FeCa₂O₄ (space group C2/m) by r2SCAN+U → ρ 3.39 g cm⁻³, decomposition energy ΔEd (compound minus competing phases) 52 meV atom⁻¹
Cd₂As₂Te₅ (space group C2) by DFT (r2SCAN) → ρ 4.88 g cm⁻³, decomposition energy ΔEd (compound minus competing phases) 74 meV atom⁻¹, crystal binding energy relative to isolated atoms 2.31 eV atom⁻¹